Simulation summary

When an O atom (bonded to 2 Ga and 1 Zn; 1.83 Å from the defect) at interstitial H (charge -1; as a hydroxyl; nearest metals Ga at 2.4 Å, Zn at 2.5 Å, Zn at 2.5 Å, Zn at 2.9 Å and Ga at 3.1 Å) in amorphous InGaZnO4 of low density (5.53 g/cm³) is calculated with HSE06 on r²SCAN geometries (remark: such values missed their lab check; a learned potential made the glass; it may ionize in a larger cell; metals trap two of the electrons, and in HSE06 such forms are almost never as stable as charge +1; includes a lasting rearrangement of the glass), the ¹⁷O NMR quadrupolar coupling parameter C_Q is 3.48 MHz.